Computed values

Crystal; Space group; Case; Functional; Remark; Result; experiment
CsCl-type ruthenium aluminide; -; uniaxial strain ε = +1.2% along [110]; PBE; without LO-TO splitting; highest-frequency Γ mode without LO–TO splitting 314 cm-1; -
diamond cubic Si; Fd-3m; -; HSE03; -; calculated smallest valence-to-conduction band gap at the same k-point 3.149 eV; smallest direct gap 3.4 eV (298 K, at Γ)
Sr2AlTaO6; R-3; -; PBEsol; without LO-TO splitting; highest-frequency Γ mode without LO–TO splitting 858 cm-1; -
MnPtNi6; No. 225; uniaxial strain ε = +2.25% along [001]; PBE; -; net spin moment 0.9 μB/atom; -
NaAuTe; No. 194; uniaxial strain ε = -0.5% along [0001]; MACE-MPA-0 (machine-learned potential); -; lowest optical phonon frequency at Γ (imaginary shown as negative) 14.88 cm-1; -
GaAlBN3; P3m1; at 3 GPa; PET-MAD-S 1.6 (machine-learned potential); -; atomic volume 9 Å^3/atom; -
InGa5N6; Cm; -2% biaxial strain in the (001) plane; HSE06@PBE; -; calculated E_g 2.3 eV; -
Bi2PS3; No. 164; at 1 GPa; PET-MAD-S 1.6 (machine-learned potential); -; atomic volume 22 Å^3/atom; -
In5PAs4; No. 160; -; r2SCAN; -; formation enthalpy -0.4 eV atom⁻¹; -
C40 niobium disilicide; No. 181; -; PBEsol; -; formation enthalpy -0.7 eV atom⁻¹; formation enthalpy -138.1 kJ/mol (hexagonal, 298 K)
TaP; P-62m; -; LAK; -; atomic volume 18 Å^3/atom; -
MoAg; No. 123; -; PET-OMat-S (machine-learned potential); -; atomic volume 16 Å^3/atom; -